DFT results

formula	space group	system	method	remark	result
one Ir atom on suspended single-layer 1H-WSe2 with a vacancy cluster of one W plus three nearest-neighbour Se atoms, cut from the top face	-	-	r2SCAN+rVV10	not checked against measurements; leaving the opening costs more	through-sheet diffusion barrier from above, starting at the landing site 0.12 eV; through-sheet diffusion barrier from below, starting at the landing site 0.11 eV
SiGe (F-43m) at 6.25% Ga occupancy of the Si site (1.5×10²¹ Ga atoms per cm³)	-	ordered alloy, periodic array of neutral dopants, at the undoped r2SCAN lattice, no spin-orbit coupling	TASK on r2SCAN geometries	the same calculation in HSE06 missed its lab check	calculated doping-induced band gap change between the host-like band edges -0.086 eV
β-Si3N4(0001) with surface group densities of 6.0 nm⁻² for OH and 6.0 nm⁻² for NH	-	etch step (*N)2(*NH)Si(OH) + HF(g) → (*N)2SiF(OH)···*NH2 (HF adding across the Si-N back bond (to *NH), with a neighbouring group of the surface as the proton's relay), 1.50 nm² cell	r2SCAN+rVV10	the surface is metastable, as it has a lower form	zero-point contribution to the activation barrier measured from the adsorbed reactant 0.05 eV; transition-state ZPVE relative to that of the separated reactants 0.12 eV; ΔE_ZPE of adsorption into the pre-reaction state 0.07 eV; ZPE(product) − ZPE(separated reactants) 0.13 eV
an isolated pair of neutral Be and Au atoms	-	lowest electronic state found, head-on collision, by centre-of-mass energy	scalar-relativistic CCSD(T)	not checked against measurements	minimum approach distance at an energy of 1000 eV 0.3972 Å; minimum approach distance at an energy of 3000 eV 0.254 Å
3-atom Ru cluster on the bare α-Al2O3(0001) surface	-	lowest form found, unreacted with the surface	DFT (PBEsol)	the same calculation in r2SCAN+rVV10 missed its lab check; the flat form isn't level	per-atom dissociation energy of the supported cluster into isolated adatoms 2.06 eV; energy cost of splitting off one atom as an isolated adatom 2.91 eV; per-atom energy with the bulk metal as zero 3.51 eV; mean adsorption energy per atom relative to free atoms (positive = exothermic) 4.26 eV
reaction Ru(Me-amd)(CO)* → Ru(CO)* + Me-amd* on Al-terminated RuAl(100)	-	Me-amd: N,N'-dimethylacetamidinate	harmonic transition-state theory on rev-vdW-DF2	this method missed its lab check on barriers	log10 k_fwd (s⁻¹) at 200 °C 4.7; log10 k_fwd (s⁻¹) at 300 °C 6.2; log10 k_fwd (s⁻¹) at 400 °C 7.3
the coincidence interface of Al3Sc(111) with N-terminated WC-type TaN(0001)	-	matched at 1:4 surface cells, rotated by 0°, TaN strained by -1.6% and -1.6%	DFT (r2SCAN)	not checked against measurements; an idealized interface	W_sep, cleavage plane in Al3Sc behind its interfacial layer 2.63 J/m²
gas-phase reaction WF(OH)5 → WF(OH)4 + OH	-	-	ωB97M-V//PBE0-D3(BJ)	not checked against measurements	DH_298 (bond dissociation enthalpy) 327.4 kJ/mol; Gibbs free energy change of the reaction at 298 K and 1 bar 281 kJ/mol; Gibbs free energy change of the reaction at 500 K and 1 bar 251 kJ/mol; Gibbs free energy change of the reaction at 700 K and 1 bar 221 kJ/mol
polar o-ZrO2 with 3.12% of the cations replaced by Ba and 1.56% of the O sites left vacant as compensation	-	clamped to the polar phase's (111) plane at -3% biaxial strain, in its own lowest orientation, one quasi-random Zr31BaO63 cell	HSE06 on r2SCAN+rVV10 geometries	not checked against measurements	calculated band gap (counting any defect levels) 5.24 eV
Ru atom added to borophosphosilicate glass (3 B : 2 P : 14 Si)	-	charge -1, Fermi level at mid-gap, mean over cells' lowest sites	r2SCAN+rVV10 on r2SCAN geometries	not checked against measurements; the glass is a bond-switching model	E_sol vs. bulk Ru 5.18 eV; solution energy relative to a free ruthenium atom -1.49 eV
hexagonal ScNiSn	P-62m, No. 189	r2SCAN structure	HSE06 + Boltzmann transport with a constant mean free path	the same calculation in r2SCAN missed its lab check; so anisotropic that a polycrystal's value can lie far from the mean	295 K Hall concentration (unsigned, from the mean Hall coefficient) 1.59 ×10²² cm⁻³
clean InP(110) surface	-	reaction Be (adatom) + In (top layer) → Be (top layer) + In (adatom) (an adatom's exchange into the top layer), 1.47 nm² cell	r2SCAN+rVV10	not checked against measurements	activation energy 0.42 eV; reverse barrier 1.65 eV